DFT results

NaCaB5O9 in P21/c
functional: r2SCAN
bulk-to-shear modulus ratio: 1.87
longitudinal sound velocity vL: 6.22 km/s
transverse speed of sound: 3.48 km/s
average sound velocity: 3.87 km/s
Debye temperature θD: 530 K
theoretical minimum κL: 1.6 W/m-K

CsLiSO3·2H2O in Cm
functional: r2SCAN
bulk-to-shear modulus ratio: 2.67
longitudinal sound velocity vL: 3.78 km/s
transverse speed of sound: 1.89 km/s
average sound velocity: 2.12 km/s
Debye temperature θD: 271 K
theoretical minimum κL: 0.77 W/m-K

LaNiIrAs2 in P4/nmm
functional: r2SCAN
remark: metallic, and in good metals electrons carry most of the heat
bulk-to-shear modulus ratio: 1.93
longitudinal sound velocity vL: 4.91 km/s
transverse speed of sound: 2.71 km/s
average sound velocity: 3.02 km/s
Debye temperature θD: 346 K
theoretical minimum κL: 0.85 W/m-K

wurtz-stannite Cu2HgSiS4
functional: r2SCAN
bulk-to-shear modulus ratio: 2.62
longitudinal sound velocity vL: 4.79 km/s
transverse speed of sound: 2.41 km/s
average sound velocity: 2.70 km/s
Debye temperature θD: 300 K
theoretical minimum κL: 0.75 W/m-K

TlSbP2S6 in P21
functional: r2SCAN+rVV10
bulk-to-shear modulus ratio: 1.99
longitudinal sound velocity vL: 3.01 km/s
transverse speed of sound: 1.65 km/s
average sound velocity: 1.84 km/s
Debye temperature θD: 190 K
theoretical minimum κL: 0.42 W/m-K

FeNi6As in P4/mmm
functional: r2SCAN
remark: metallic, and in good metals electrons carry most of the heat
bulk-to-shear modulus ratio: 2.42
longitudinal sound velocity vL: 5.80 km/s
transverse speed of sound: 2.99 km/s
average sound velocity: 3.35 km/s
Debye temperature θD: 448 K
theoretical minimum κL: 1.3 W/m-K

Hf3RhAu2Al3 in P-62m
functional: r2SCAN
remark: metallic, and in good metals electrons carry most of the heat
bulk-to-shear modulus ratio: 2.10
longitudinal sound velocity vL: 4.73 km/s
transverse speed of sound: 2.56 km/s
average sound velocity: 2.85 km/s
Debye temperature θD: 326 K
theoretical minimum κL: 0.81 W/m-K

Pd5Bi2 in C2/m
functional: r2SCAN
remark: metallic, and in good metals electrons carry most of the heat
bulk-to-shear modulus ratio: 4.35
longitudinal sound velocity vL: 3.62 km/s
transverse speed of sound: 1.52 km/s
average sound velocity: 1.72 km/s
Debye temperature θD: 195 K
theoretical minimum κL: 0.54 W/m-K